Calculated properties

Crystal; Symmetry; System; Method; Remark; Result
LiTaO3; R3c; Ga migration by the interstitial mechanism, rhombohedral, charge +3; HSE; -; 2D migration barrier in the (0 0 1) plane 2.49 eV
CaMgB14; Imma; (110) surface, ending in half a plane of Mg over 2 B; r²SCAN; -; calculated energy gap at the surface 0.18 eV
K2NaNiF6; I4/mmm; (110) surface, ending in half a plane of K over F; r2SCAN+U; -; Δz of surface K (positive away from the slab center) -0.41 Å
InMg2SbN4; Pmn21, No. 31; promethium incorporated on the indium sublattice; r2SCAN with HSE06 band edges; -; "number of unpaired non-4f electrons (q = +1) 1; number of unpaired non-4f electrons (q = 0) 0.00"
kosmochlor (CrNaSi2O6); -; (100) surface plane, outermost layer a half-occupied layer of NaCr, subsurface O, from the bulk band edges; HSE; -; valence band maximum below the vacuum level 5.19 eV
brownmillerite-type Al2Ca2O5; -; oxygen self-interstitial; HSE; further charges may be stable; "charge-state transition level (0/2−) referenced to the VBM 1.59 eV; charge-state transition level (0/2−) under the CBM 3.76 eV"
GexPd1−xS (x = 0.625); Fm-3m, No. 225; random substitutional alloy; r2SCAN+rVV10; -; formation energy per atom -0.22 eV atom⁻¹
ZnHgS2; Pmc21, No. 26; (110) surface plane, outermost layer ZnHgS2, subsurface ZnHgS2, from the bulk band edges; HSE; -; conduction band minimum below the vacuum level 4.75 eV
Ga2Co3Mn3; Pmmm, No. 47; (010) surface plane, outermost layer Co2Ga2, subsurface Mn3Co; r²SCAN; -; vacuum work function 4.23 eV
VLiI4; P-1, No. 2; -; r2SCAN+U+rVV10; -; formation energy per atom -0.84 eV atom⁻¹
Ni4ErB; P6/mmm, No. 191; (10-11) surface plane, outermost layer Er, subsurface Ni; r²SCAN; -; vacuum work function 3.36 eV
PrKF4; Pnma, No. 62; (001) surface plane, outermost layer K, subsurface F, from the bulk band edges; HSE; 4f levels left out; valence band maximum below the vacuum level 8.22 eV
Al2Ca3P4; C2/c, No. 15; (110) surface plane, outermost layer AlP, subsurface Ca; r²SCAN; -; scalar surface stress ½ Tr f (positive if tensile) 0.9 N/m
V2Mg3O8; R-3m, No. 166; nitrogen incorporated on the oxygen sublattice, Wyckoff position 18h (0.15, 0.85, 0.58); r2SCAN with HSE06 band edges; -; "ZPL energy for electron capture by the 0 charge state 2.31 eV; relaxation energy for electron capture in charge state 0 0.84 eV; average phonon energy ⟨ħω⟩ for electron trapping at a defect of charge 0 83 meV; lower-bound estimate of the Huang–Rhys parameter S for electron trapping in charge state 0 10.1; classical energy barrier to non-radiative electron capture by the defect in charge state 0 0.64 eV; luminescence peak if a centre of charge 0 captures an electron radiatively 1.47 eV"
InSe; I4/mmm, No. 139; (101) surface plane, outermost layer Se, subsurface In; r²SCAN; -; E_surf 0.22 J/m²
TiO2-B; -; lithium in an interstitial position, at the chemical potential limit most favorable to the defect; r2SCAN with HSE06 band edges; further charges may be stable; defect formation energy E^f for a mid-gap Fermi level -1.40 eV